DFT results

| crystal | space group | case | functional | remark | result |
|---|---|---|---|---|---|
| orthorhombic Fe3Ni5 | Pmm2, #25 | +1% biaxial strain parallel to (001), zero out-of-plane strain | DFT-PBE | - | mean distance to the nearest neighbour 2.499 Å; shortest distance from Ni to its first shell of neighbours 2.484 Å; longest distance from Ni to its first shell of neighbours 2.588 Å |
| orthorhombic KLiTa2O6 | Cmmm, #65 | - | MACE-MPA-0+D3(BJ) (machine-learned potential) | without LO-TO splitting | top optical phonon 906 cm⁻¹ |
| corundum-type Ga2O3 | - | uniaxial ε_[0001] = +2%, ε_⊥ = 0 | DFT-PBEsol | - | hole mass (harmonic mean over directions) 1.323 m_e; energy relative to the unstrained cell 3.837 meV/atom; uniaxial stress, positive in tension 6.694 GPa |
| trigonal Ga4Al2SbAs5 | P3m1, #156 | - | GFN1-xTB (tight binding) | - | elastic constant C44 20.95 GPa; Poisson's ratio (Hill average) 0.353; Vickers hardness (empirical estimate) 2.901 GPa; longitudinal speed of sound in a polycrystal 4.216 km/s; transverse speed of sound in a polycrystal 2.007 km/s; elastic Debye temperature 232.8 K |